Calculated properties

At the r²SCAN level, ZnAl2O4 spinel in Fd-3m (biaxially strained by -2% in the (110) plane) shows a lowest q = 0 optical phonon frequency ν_opt (minus sign if imaginary) of 195.0 1/cm, a mean electronic dielectric constant ε∞ of 3.204 and an orientationally averaged refractive index in the long-wavelength limit of 1.790. When unstrained ZnAl2O4 (gahnite (spinel), Fd-3m) is measured, the refractive index is 1.79 (at 589 nm).
According to HSE12s, tetragonal YAg2Ga2 in I4/mmm has a lowest q = 0 optical phonon frequency ν_opt (minus sign if imaginary) of 76.97 1/cm.
According to r²SCAN, rhombohedral ReB2 in R-3m (biaxially strained by +1.6% in the (10-10) plane) has a lowest q = 0 optical phonon frequency ν_opt (minus sign if imaginary) of 73.90 1/cm.
At the HSE level, hexagonal IrPd in P-6m2 shows a lowest q = 0 optical phonon frequency ν_opt (minus sign if imaginary) of 105.7 1/cm.